[PBEsol] tetragonal BCo2GeHf (I4mm) (remark: doubtful: it relaxed to a cell whose proportions differ from the given one's by over 8%): average volume per atom = 11.9 Å³ per atom